Calculated properties

wurtzite AlN [P63mc], Ti on Al's site next to interstitial H, charge -1, spin 1/2, about Cs symmetry, nucleus: Ti with 1 H at 1.73 Å and 4 N at 1.99 to 2.13 Å, part of the defect and with the most spin by PBEsol on HSE06 geometries → spin-up minus spin-down electron count in the atom's Voronoi cell 0.752 electrons
product complex for the gas-phase ligand-exchange reaction MoO$_2$Br$_2$ + GeH$_4$ → MoH(O)$_2$Br + GeH$_3$Br, singlet by ωB97X-D3(BJ) → d(Ge–Br) for the bond formed by the reaction 2.33 Å, Mayer bond order of the new Ge–Br bond made by the reaction 0.88
BF3 adsorbed on α-cristobalite SiO2(101) with 4.9 F per nm², coverage 0.61 per nm², intact by r2SCAN+rVV10 (remark: not checked against measurements) → adsorption energy, negative when adsorption is favourable -0.30 eV
bare Nb(110), etch step CF4(g) → CF (on 3 Nb) + 3 F (each on 3 Nb) (CF4 breaking its C-F bond), 1.23 nm² cell by r2SCAN+rVV10 → F-C separation at the saddle point (bond broken in the reaction) 1.75 Å, minimum possible magnitude of the TS imaginary frequency 643 cm^-1
amorphous Ta$_2$O$_5$ bearing 4.7 OH groups per square nanometer, Cl atom (in Cl3Ti; bonded to Ti; accepting an H bond from O; one of 3 alike) of the adsorbed product of the step O-H* + TiCl4 → O-TiCl3* + HCl, coverage 0.79 per nm² by PBEsol ΔSCF on r2SCAN+rVV10 geometries (remark: its lab check passed, but had no case like this; one small patch, and a learned potential made the glass; the surface is metastable, as it has a lower form; the product may have lower forms) → E$_B$(Cl 2p3/2) (adsorbate-free surface E$_{vac}$ = 0, calibrated to one experimental line) 203.16 eV
gas-phase dissociative ionization e⁻ + Y(iPr)Cl2 → Y(iPr)Cl + Cl⁺ + 2 e⁻ by ωB97M-V//ωB97X-D3(BJ) (remark: not checked against measurements) → thermochemical threshold E$_{th}$(0 K) 18.44 eV
Si$_{30}$B$_8$O$_{72}$ glass (a borosilicate with cation ratio B:Si = 4:15), one triplet O2 molecule, at one cell's lowest site, centred 3.15 Å from the nearest atom of the undisturbed glass, closest contact O to O 3.18 Å by rev-vdW-DF2 on r2SCAN+rVV10 geometries (remark: not checked against measurements; the glass is a bond-switching model; the search can miss sites where the gas takes an electron or reacts) → solution energy E$_{sol}$ (gas-phase reference, negative = bound) -0.28 eV
gas-phase proton-transfer reaction Al(CH$_3$)$_2$Cl + CH$_3$SH → Al(CH$_3$S)(CH$_3$)$_2$ + HCl by r2SCAN-D4//ωB97X-D3(BJ) → enthalpy change of the reaction at 298 K 60.6 kJ mol⁻¹
bare m-HfO$_2$(001) surface, F atom (bonded to Mo; F-Mo 1.81 Å; one of 2 alike) of intact adsorbed MoF6, coverage 0.95 per nm² by HSE06 ΔSCF on r2SCAN+rVV10 geometries (remark: its lab check passed, but had no case like this; the surface is metastable, as it has a lower form; partly dissociated, with a bond stretched by over 18%; at best metastable, as a reacted form is lower; a bond of the surface opens; less sure, as electrons probably drifted into a level that the hole pulls down) → E$_B$(F 1s) (adsorbate-free surface E$_{vac}$ = 0, calibrated to one experimental line) 691.40 eV
4H-silicon carbide, native C interstitial adjacent to a native C interstitial, 4H polytype, charge +1, Cs symmetry, atom: the other of the defect's two C, with 2 C and 2 Si as neighbours by r²SCAN → highest single-atom vibrational wavenumber with all other atoms frozen 1182 cm^-1, single-atom vibrational frequency along the axis of intermediate stiffness with all other atoms frozen 1031 cm^-1, lowest vibrational wavenumber from the single-atom partial Hessian (all other atoms frozen) 436 cm^-1
hafnium nitride [Fm$\bar{3}$m], bromine trapped by the hafnium vacancy by r²SCAN (remark: not checked against measurements; the small cell strains the interstitial, raising its energy) → log₁₀(N$_{vac}$/N$_{host}$) for a trapped Br fraction of 0.5 at T = 100 °C -68.6, log₁₀(N$_{vac}$/N$_{host}$) for a trapped Br fraction of 0.5 at T = 400 °C -38.2, log₁₀(N$_{vac}$/N$_{host}$) for a trapped Br fraction of 0.5 at T = 800 °C -24.2
attack of HF$_2$⁻, accompanied by NH$_4$⁺, that cleaves the Ge–Si bond of GeH$_3$-SiH$_3$ (a molecular model of SiGe) in water, 3 further explicit waters, etchant at 1 mol/L, its parts already together, direct path with no adduct by ωB97M-V/SMD//B3LYP-D4 (remark: this method missed its lab check; ωB97M-V's barriers for Ge and SiGe are far above those from measured etch rates) → Δ‡G at 25 °C (greatest increase from the reactants or any preceding local minimum) 161.5 kJ mol⁻¹, log10 of the Eyring rate constant per bond (s⁻¹) at 25 °C and 1 M preassociated etchant -15.5
a-InZnO (In:Zn = 1:3), O atom (bonded to 3 In and 1 Zn; 3.62 Å from the defect) at an O vacancy (charge 0; the missing O was bonded to 3 In and 1 Zn; nearest metals In at 1.8 Å, In at 2.0 Å, Zn at 2.5 Å, In at 2.7 Å and In at 3.5 Å) by HSE06 on r2SCAN geometries (remark: such values missed their lab check; a learned potential made the glass; it may ionize in a larger cell) → C_Q(¹⁷O) -1.86 MHz
clean InAs(110), O atom (in CH3O; bonded to C, and to In of the surface) of the adsorbed product of the step MeOH → OMe* + H* (MeOH dissociates at a bond to H), coverage 0.64 per nm² by r2SCAN+rVV10 (remark: the product may have lower forms) → O–C bond length 1.41 Å, length of the O-In bond to the substrate 2.02 Å, height z (z = 0 at the top heavy atom of the adsorbate-free surface) 1.1 Å
wurtzite Al0.75Sc0.25N with O on 6.25% of the anion sites and compensating vacancies on 2.08% of the cation sites, (0001) film at -3% biaxial strain, one quasi-random Al35Sc12N45O3 cell, uniform polarization reversal through the layered hexagonal structure by r2SCAN+rVV10 (remark: this method missed its lab check; real films switch at far lower fields) → intrinsic switching field from the maximum slope of the energy path, forward 40.5 MV/cm, intrinsic coercive field from max. dE/dP along the path, backward switching 40.5 MV/cm
gas-phase reaction InMe2(OAc) → InMe2 + OAc by a collision-limit estimate on CCSD(T)//PBE0-D3(BJ) (remark: not checked against measurements; the program warned about an electronic state) → upper bound on log10(k∞/s⁻¹) at 200 °C -30.8, upper bound on log10(k∞/s⁻¹) at 300 °C -22.0, upper bound on log10(k∞/s⁻¹) at 400 °C -15.9